BaMnSnBi (I4/mmm) by r²SCAN+rVV10 → modulus of elasticity in shear 22 GPa, modulus of elasticity 56 GPa
Dy6CdTiO12 (Cm) by DFT-r2SCAN → modulus of elasticity in shear 59 GPa, modulus of elasticity 153 GPa
Na3CaFe2(PO4)3 (Cmcm) by r²SCAN+U → modulus of elasticity in shear 48 GPa, modulus of elasticity 124 GPa
W5Mo (Cmmm) by r²SCAN+rVV10 → modulus of elasticity in shear 159 GPa, modulus of elasticity 409 GPa
Mn3Ta6O11 (P-3m1) by r²SCAN+U → modulus of elasticity in shear 82 GPa, modulus of elasticity 216 GPa
BaMg2Si2O7 (C2/c) by DFT-r2SCAN → modulus of elasticity in shear 43 GPa, modulus of elasticity 106 GPa
ScRh(BO3)2 (R-3) by DFT-r2SCAN → modulus of elasticity in shear 93 GPa, modulus of elasticity 241 GPa
KBaP (Pnma) by r²SCAN+rVV10 → modulus of elasticity in shear 13 GPa, modulus of elasticity 34 GPa
Sr6Mg23Bi (Fm-3m) by DFT-r2SCAN → modulus of elasticity in shear 19 GPa, modulus of elasticity 46 GPa
La3CrS6 (Pnnm) by DFT-r2SCAN → modulus of elasticity in shear 39 GPa, modulus of elasticity 101 GPa
CuAgAsP3 (P21/c) by r²SCAN+rVV10 → modulus of elasticity in shear 39 GPa, modulus of elasticity 102 GPa
Sc7Ni2Ga (Cmc2_1) by DFT-r2SCAN → modulus of elasticity in shear 24 GPa, modulus of elasticity 65 GPa